Simulation summary

Within DFT-r2SCAN, BaO<sub>6</sub>Ta<sub>2</sub> (space group C2/m) (for T = 600 K) is found to have a κ-weighted median phonon group velocity for transport along the least conductive direction of 1.5 km/s and a median lifetime of heat-carrying phonons along the direction of lowest thermal conductivity of 6.8 ps.
Within DFT-r2SCAN, Ca<sub>5</sub>O<sub>13</sub>V<sub>3</sub> (space group P6<sub>3</sub>/m) is found to have a calculated direct gap E<sub>g</sub>^dir of 1.93 eV.
Within DFT-r2SCAN, Ba<sub>2</sub>F<sub>6</sub>ORu (space group Cc) is found to have an average volume per atom of 15.5 A^3/atom.
AsGeS (space group Pnna) (for T = 600 K) was studied in r2SCAN+rVV10, where its median speed of the phonons responsible for heat conduction along the easiest heat-flow direction equals 2.0 km/s and its κ-weighted median phonon lifetime for transport along the most conductive direction equals 14 ps.